Computed values

Compound  Space group  System  Theory  Remark  Result
trirutile-type F$_{6}$GeLi$_{2}$  -  (100) face, 9.2 Å film  N12  -  calculated E$_{g}$ 3.35 eV
GeMoSi$_{3}$W  P4/mmm  neutral V$_{\mathrm{Si}}$ center (next to 4 Ge, 1 Mo, 1 Si and 4 W), 48-atom cell  HSE12  -  DOS within ~0.4 eV of E$_{F}$ 0.197 states/eV per atom
SnGe3  Pmm2  neutral Ge vacancy (next to 2 Ge and 2 Sn), 32-atom cell, Sn-rich  r2SCAN  -  ΔE$_{f}$ 1.74 eV
As$_{3}$K$_{2}$Mo$_{3}$  P$\bar{6}$m2  neutral H$_{\mathrm{i}}$ center, 32-atom cell, from the pure elements  r2SCAN  -  ΔE$_{f}$ -0.60 eV
CoGa4Al  I4/mcm  neutral Al-on-Co antisite, 24-atom cell, from the pure elements  r²SCAN+rVV10  -  ΔE$_{f}$ 1.94 eV
Li$_{2}$Tl  Cmcm  Pb$_{\mathrm{Tl}}$ center, 1 in 12  PBEsol  -  substitution energy -0.24 eV
AlGaSb$_{2}$  Pmn2$_{1}$  (100) face, 8.7 Å film  LAK  -  electron affinity χ 3.70 eV
NiSi$_{5}$Zr$_{6}$  C2/m  close pair  HSE06  -  DOS within ~0.4 eV of E$_{F}$ 0.450 states/eV per atom
MoRu$_{2}$  P6$_{3}$/mmc  (0001) face, 6.5 Å film  HSE06  -  DOS within ~0.2 eV of E$_{F}$ 0.882 states/eV per atom
PdNiAuIn2  P3m1  (11-20) surface, 4.3 Å film  vdW-DF-C09  doubtful: it includes the strain energy of another functional's geometry  surface energy γ 1.32 J/m²
L12 PdCu3  Pm-3m  Li substituting for Cu, 1 in 24  PET-OMat-S (machine-learned potential)  -  substitution energy -0.50 eV
HfV2O7  Pa-3  Bi substituting for V, 1 in 8  r2SCAN  -  calculated max. energy gap near E$_{F}$ 2.276 eV; calculated HOMO-LUMO gap 2.276 eV
S$_{4}$TeZr  P2/m  2D form, 2 layers  r²SCAN+D3(BJ)  -  VBM depth below vacuum 6.16 eV
RbK3Na2As2  P3m1  (11-20) surface, 10.6 Å film  PBEsol  -  VBM depth below vacuum 2.76 eV
CrRu3  P-6m2  (11-20) surface, 4.0 Å film  r²SCAN+rVV10  doubtful  DOS within ~0.2 eV of E$_{F}$ 1.202 states/eV per atom
Cr$_{3}$InTe$_{8}$V  R3m  neutral v$_{\mathrm{Te}}$ center (next to 3 Cr and 1 In), 26-atom cell, from the pure elements  r2SCAN  -  ΔE$_{f}$ 1.99 eV
La$_{2}$Pd$_{6}$Sn  P$\bar{3}$m1  -  rev-vdW-DF2  -  average volume per atom 20.4 Å^3/atom
Cr$_{3}$MgS$_{8}$V  R3m  Pb$_{\mathrm{Cr}}$ center, 1 in 6  PBEsol+DMFT  -  long-time d-shell moment in the paramagnet (maximum over sites) 3.089 μ_B; maximum equal-time d-shell moment 3.319 μ_B
Co$_{2}$NiRu  R3m  (11$\bar{2}$0) face, 3.8 Å film  HSE06  doubtful: the run may have ended in a false, metastable or unconverged electronic or spin state  DOS within ~0.2 eV of E$_{F}$ 0.228 states/eV per atom; spin polarization near the Fermi level 37.24 %; max. atomic spin moment m$_{s}$ 2.230 μ_B
ScZn$_{2}$  P6$_{3}$/mmc  -  optB88-vdW  -  DOS within ~0.4 eV of E$_{F}$ 0.886 states/eV per atom
Ag$_{2}$S$_{6}$Sc$_{2}$Sn  C2/m  (010) face, 5.6 Å film  PBEsol  -  VBM depth below vacuum 4.88 eV
FeCoNi  Pnma  -  HSE06  -  DOS within ~0.4 eV of E$_{F}$ 0.437 states/eV per atom; spin polarization near the Fermi level -52.22 %; max. atomic spin moment m$_{s}$ 3.161 μ_B
Hf$_{4}$NiSi  P4/mcc  -  HSE06  -  calculated E$_{g}$ 0.00 eV
ClCsF  I4/mmm  -  PBEsol  without LO-TO splitting  maximum zone-center phonon frequency (no LO-TO splitting) 410 cm⁻¹